{"compound": "Er6CoBr10", "space_group": "P-1", "system": "(011) surface, ending in Br over Br (out of ErBr), Br, Er (out of ErBr), Er and ErBr", "method": "r2SCAN+rVV10", "γ_surf [J m-2]": 0.25}
{"compound": "(100) BiCuSe2 surface", "space_group": "Pnma", "system": "terminated by Se over Se and Bi", "method": "r2SCAN+rVV10", "γ_surf [J m-2]": 0.49}
{"compound": "(0001) F3Ni surface", "space_group": "R-3", "system": "terminated by a half layer of Ni over 3 F", "method": "r2SCAN+U", "remark": "The electron affinity lies outside the usual range, so it may be wrong", "γ_surf [J m-2]": 0.71}
{"compound": "(100) CrGaO6Ta surface", "space_group": "P4_2nm", "system": "terminated by 3 O over GaCrTa", "method": "r²SCAN", "γ_surf [J m-2]": 1.02}
{"compound": "(100) orthorhombic perovskite CaO3Ti surface", "system": "terminated by 2 O over Ca", "method": "r²SCAN", "γ_surf [J m-2]": 1.19}
{"compound": "Bi2(SO4)3", "space_group": "R-3", "system": "(01-12) surface, ending in O over O, O, O and 2 S", "method": "r²SCAN", "γ_surf [J m-2]": 0.20}
{"compound": "(10-10) IrSc6Te2 surface", "space_group": "P-62m", "system": "terminated by Sc over Te", "method": "r²SCAN", "γ_surf [J m-2]": 0.71}
{"compound": "(20-1) monoclinic Ba2BiO6Sb surface", "system": "terminated by a half layer of Bi over BaO2", "method": "r²SCAN", "γ_surf [J m-2]": 0.79}
{"compound": "(10-11) ordered Zr0.5Ti0.5N surface", "space_group": "R-3m", "system": "terminated by a half layer of Ti over N", "method": "r²SCAN", "γ_surf [J m-2]": 2.37}
{"compound": "(10-11) La3O6Rh surface", "space_group": "R-3", "system": "terminated by a half layer of Rh over 2 O", "method": "r²SCAN", "γ_surf [J m-2]": 1.30}
{"compound": "(010) Rb2Se3 surface", "space_group": "Cmc2_1", "system": "terminated by Se over 2 Se", "method": "r2SCAN+rVV10", "γ_surf [J m-2]": 0.38}
{"compound": "(010) AsAu2BaSb surface", "space_group": "P2_1/m", "system": "terminated by AsAu2BaSb over AsAu2BaSb", "method": "r2SCAN+rVV10", "γ_surf [J m-2]": 0.78}